Task: estimate the DD-PBE0 on HSE06 geometries result for Ca on Zr's site next to N on O's site in monoclinic ZrO2 (P21/c) (charge +2, spin 1/2, on the O site with 3 Zr at a mean 2.09 Å, about C1 symmetry, nucleus: Zr with 7 O at 2.04 to 2.49 Å, 3.41 Å from the atom with the most spin).
Answer: e²qQ/h (⁹¹Zr) -44.7 MHz and net unpaired spin inside the atomic Voronoi polyhedron 0.008 electrons